According to SevenNet-0 (machine-learned potential), PdAg2CuIn2 [P3m1, #156] has a frequency of the lowest Γ-point optical mode (negative values denote imaginary frequencies) of 39.14 cm^-1.

According to DFT-HSE06, Pb2SnSiP4 [I-4, #82] has a frequency of the lowest Γ-point optical mode (negative values denote imaginary frequencies) of 33.84 cm^-1.

According to MACE-MPA-0 (machine-learned potential), GeTiO3 [Pm-3m, #221] has a frequency of the lowest Γ-point optical mode (negative values denote imaginary frequencies) of -269.7 cm^-1.

According to DFT-PBEsol, Sc4Ni3In [R-3m, #166] has a frequency of the lowest Γ-point optical mode (negative values denote imaginary frequencies) of 18.71 cm^-1.

At the PET-MAD-S 1.6 (machine-learned potential) level, SrPbMgH6 [P3m1, #156] shows a frequency of the lowest Γ-point optical mode (negative values denote imaginary frequencies) of -191.5 cm^-1.

At the MACE-MPA-0 (machine-learned potential) level, Ni3Ge4 [C2/m, #12] shows a frequency of the lowest Γ-point optical mode (negative values denote imaginary frequencies) of 101.2 cm^-1.

According to PET-OMat-S (machine-learned potential), Sc2MnIr2NiAl2 [P-4m2, #115] has a frequency of the lowest Γ-point optical mode (negative values denote imaginary frequencies) of 92.09 cm^-1.

According to PET-MAD-S 1.6 (machine-learned potential), ZnRh7 [Fm-3m] has a frequency of the lowest Γ-point optical mode (negative values denote imaginary frequencies) of 112.5 cm^-1.

At the MACE-MPA-0 (machine-learned potential) level, HfNb5MoN7 [I4mm] shows a frequency of the lowest Γ-point optical mode (negative values denote imaginary frequencies) of 49.06 cm^-1.

At the DFT (LDA) level, Sb4TeSe3I4 [P3m1, #156] shows a frequency of the lowest Γ-point optical mode (negative values denote imaginary frequencies) of 53.05 cm^-1.

At the DFT-PBEsol level, TiV4Cr [F-43m, #216] shows a frequency of the lowest Γ-point optical mode (negative values denote imaginary frequencies) of 156.8 cm^-1.

At the PET-OMat-S (machine-learned potential) level, Fe8Zn [I4/mmm, #139] shows a frequency of the lowest Γ-point optical mode (negative values denote imaginary frequencies) of 101.5 cm^-1.